Simulation summary

Sr2MgAu(110) in P4/mmm, 10.8 Å thick by HSE06 (remark: doubtful: it includes the strain energy of another functional's geometry) => surface energy 0.45 J/m²
Na2In2SiS6 in Cc, neutral point defect V_Na (5-fold site), supercell of 44 atoms by PBEsol => net spin moment of the cell 1 μB, largest spin moment on one atom 0.243 μB